## Ta4C (tantalum carbide) (space group #141)
AM05 results
density of states within about 0.2 eV of the Fermi level: 0.503 states/eV per atom

## W-Mo compound W3Mo (space group #225)
LDA results
remark: doubtful
density of states within about 0.2 eV of the Fermi level: 0.503 states/eV per atom

## MnGaGe (manganese gallium germanide) (space group #129), -2.4% uniaxial strain along [100]
PBEsol results
density of states within about 0.2 eV of the Fermi level: 0.569 states/eV per atom
spin polarisation near the Fermi level: -50.39 %
largest spin moment on one atom: 1.770 μB
uniaxial stress, positive in tension: -2.237 GPa
experiment: unstrained MnGaGe (Cu2Sb type, P4/nmm): ordered moment 1.66 μB (for Mn, M(I) site)

## W5Nb3 (space group P-4m2)
HISS results
remark: doubtful
density of states within about 0.2 eV of the Fermi level: 0.659 states/eV per atom

## Pd
PBEsol results
density of states within about 0.2 eV of the Fermi level: 2.200 states/eV per atom
mean Fermi velocity: 2.977 10⁵ m/s
Drude plasma energy (mean over directions): 7.451 eV
resistivity times mean free path, ρλ (mean over directions): 4.072 10⁻¹⁶ Ω m²
experiment: plasma energy 6.5 eV (crystalline, Drude range up to 0.16 eV, damping 0.16 eV, optical)

## hexagonal MoP, +1.5% biaxial strain in the (0001) plane
HSE06 results
density of states within about 0.2 eV of the Fermi level: 0.316 states/eV per atom
mean Fermi velocity: 7.339 10⁵ m/s
energy relative to the unstrained cell: 8.749 meV/atom
mean in-plane stress, positive in tension: 6.368 GPa

## Y3As2 (yttrium arsenide) (space group #166)
HSE12s results
density of states within about 0.2 eV of the Fermi level: 0.690 states/eV per atom

## ScNi (space group Pm-3m)
LDA results
density of states within about 0.2 eV of the Fermi level: 0.645 states/eV per atom
mean Fermi velocity: 5.954 10⁵ m/s